First-principles data

[DFT (LDA)] (11-20)-oriented Al₃InN₂As₂ surface in #156, film 5.5 angstroms in thickness: electron affinity = 4.7 eV
[DFT-PBEsol] AgInSe2 in Pna21, (100) surface, 11.0 Å film: electron affinity = 4.8 eV
[HISS+SOC] InAl2AsSb2 in Imm2, (100) surface, 10.8 Å film: electron affinity = 4.1 eV
[hybrid DFT (HSE06)] HgZn4S3Se2 in Imm2, (010) surface, 7.9 Å film: electron affinity = 3.8 eV